At the HISS level, a (10-10)-oriented surface of indium bismuth oxide (InBiO₂) (P6₃/mmc, #194) (8.7 Å thin film) (remark: doubtful: it includes the strain energy of another functional's geometry) shows a surface energy per unit area of 0.69 J m⁻². According to GGA-PBEsol, Ga incorporated on the Sn sublattice (GaSn) (site 2 of 2) in magnesium tin selenide (MgSn₄Se₅) (C2/m, #12) (substitution level 1/12) has a ΔE_sub of 0.38 eV. According to r²SCAN, N substituting for O (next to 1 Ir and 1 W) in IrWO5 (Pm) (1 in 20) has an electronic DOS in a window of about ±0.4 eV centered on the Fermi energy of 0.246 states/eV per atom. According to RS-DDH, Ca2AlTaO6 (P21/c) has a computed width of the largest electronic gap close to E_F of 6.693 eV and a computed occupied-unoccupied gap of 6.693 eV. At the GGA-PBEsol level, vanadium molybdenum chromium oxide (VMo₂CrO₆) (R3, #146) (remark: doubtful) shows a highest spin moment of any atom of 0.209 μB. At the r²SCAN level, Ag incorporated on the Ni sublattice (AgNi) (site 4 of 5) in platinum nickel germanide (PtNi₇Ge₈) (Cm, #8) (substitution level 1/14) shows an electronic DOS in a window of about ±0.4 eV centered on the Fermi energy of 0.327 states/eV per atom. At the PET-MAD-S 1.6+D3(BJ) (machine-learned potential) level, Nb2Sn3S10 (C2/m) shows a Hill shear modulus of 24.22 GPa, a VRH Young's modulus of 58.91 GPa and a VRH Poisson's ratio of 0.216. At the r²SCAN level, a (100)-oriented surface of ordered Hf₀.₅Ti₀.₅S₂ (P2₁, #4) (11.6 Å thin film) shows a surface energy per unit area of 0.53 J m⁻². At the r²SCAN+D3(BJ)-ATM+SOC level, Si incorporated on the Al sublattice (SiAl) (next to 8 Al and 4 Rh) in Rh₂Al₅ intermetallic (P6₃/mmc, #194) (substitution level 1/20) (remark: doubtful: it includes the strain energy of another functional's geometry) shows a ΔE_sub of 0.84 eV. According to GGA-PBEsol, Cd₆Zn₃HgSe₂Te₈ (Pm, #6) has a ΔH_f of -0.38 eV atom⁻¹. At the HSE level, Sn incorporated on the Te sublattice (SnTe) in stannite Cu₂ZnSiTe₄ (substitution level 1/16) shows a ΔE_sub of 2.20 eV. According to GGA-PBEsol, a (100)-oriented surface of yttrium iron palladium silicide (YFePdSi₂) (I-4m2, #119) (7.9 Å thin film) has an electronic DOS in a window of about ±0.2 eV centered on the Fermi energy of 0.685 states/eV per atom, a spin polarisation near the Fermi level of -0.93 % and a highest spin moment of any atom of 1.371 μB. At the GGA-PBEsol level, a neutral Sc-on-Ir antisite (ScIr) in Sc₃Ir₂In₃ intermetallic (P-62m, #189) (vs. pure elements, 24 atoms/cell) shows a defect formation energy of 1.89 eV. At the DFT-LDA level, Te incorporated on the Ca sublattice (TeCa) in fluorite CaF₂ (substitution level 1/8) shows a net spin magnetic moment per cell of 2 μB and a highest spin moment of any atom of 1.214 μB. At the r²SCAN level, a (10-10)-oriented surface of IrRh₂NiAl₄ intermetallic (R-3m, #166) (6.0 Å thin film) shows an electronic DOS in a window of about ±0.2 eV centered on the Fermi energy of 0.269 states/eV per atom. According to r²SCAN, HfTiTaPd intermetallic (P4mm, #99) has a volume per atom of 17.6 Å³/atom. At the DFT-LDA level, a neutral Cu interstitial in TiV2MoO10 (P4) (28-atom cell, from the pure elements) (remark: doubtful: it includes the strain energy of another functional's geometry) shows a defect formation energy of 0.24 eV. At the EV93 level, a (100)-oriented surface of Pr₂NBi (P4/nmm, #129) (4.6 Å thin film) shows a magnetic moment per atom of 1.00 μB/atom. According to TM, a (11-20) film of IrCo₂Ni intermetallic (~8 Å thick) has a computed VBM–CBM gap of 0.00 eV. According to HSE, Fe incorporated on the Zn sublattice (FeZn) in zirconium zinc selenide (Zr₃Zn₄Se) (I4/mcm, #140) (substitution level 1/16) has an electronic DOS in a window of about ±0.4 eV centered on the Fermi energy of 0.392 states/eV per atom, a spin polarisation near the Fermi level of -3.17 % and a highest spin moment of any atom of 2.950 μB. According to r²SCAN, Li incorporated on the Cu sublattice (LiCu) (site 1 of 2) in ordered Cu₃In₀.₅Ga₀.₅ (P-6m2, #187) (substitution level 1/36) has an electronic DOS in a window of about ±0.4 eV centered on the Fermi energy of 0.287 states/eV per atom. According to r²SCAN, Sc incorporated on the Zr sublattice (ScZr) in ZrRuNiIn intermetallic (F-43m, #216) (substitution level 1/8) has an electronic DOS in a window of about ±0.4 eV centered on the Fermi energy of 0.619 states/eV per atom. At the GGA-PBEsol level, the (110) surface of Hf3GaN (Cmcm) (12.7 Å film) shows a surface energy per unit area of 2.45 J m⁻². At the r²SCAN level, the (001) surface of La3Co (Pnma) (13.0 Å film) shows an avg. NN distance r_NN of 2.589 Å, a film thickness (nucleus to nucleus) of 12.73 Å and a separation of the closest pair of atoms of 2.210 Å. At the DFT-LDA level, indium gallium aluminum antimonide (InGa₆AlSb₈) (P1, #1) shows a computed occupied-unoccupied gap of 0.030 eV. According to MN15-L, Au substituting for Pt (site 1 of 3) in Na3Pt10Si5 (R32) (1 in 20) has an electronic DOS in a window of about ±0.4 eV centered on the Fermi energy of 0.286 states/eV per atom. According to GGA-PBEsol, the (10-11) surface of Mn3Fe (P63/mmc) (11.5 Å film) has a surface energy per unit area of 3.77 J m⁻². At the HISS level, ordered Zr₀.₅Ti₀.₅Pd₇ (P4/mmm, #123) shows an electronic DOS in a window of about ±0.4 eV centered on the Fermi energy of 0.456 states/eV per atom. According to DFT-LDA, a neutral La monovacancy (VLa) in lanthanum silicide (La₄Si₃) (I-43d, #220) (28 atoms per supercell) has an electronic DOS in a window of about ±0.4 eV centered on the Fermi energy of 0.764 states/eV per atom. At the r²SCAN level, barium copper phosphide (Ba₂Cu₆P₃) (P-62m, #189) shows a lattice parameter a of 7.849 Å and a c of 4.128 Å. According to rVV10, a neutral S-on-Se antisite (SSe) in Hf₃S₄Se₂ (P31m, #157) (vs. pure elements, 27 atoms/cell) has a defect formation energy of -0.63 eV. According to PET-OMat-S (machine-learned potential), a neutral Hf-on-Cr antisite (HfCr) (site 1 of 3) in CrHfCN (P3m1, #156) (vs. pure elements, 48 atoms/cell) has a defect formation energy of -2.29 eV.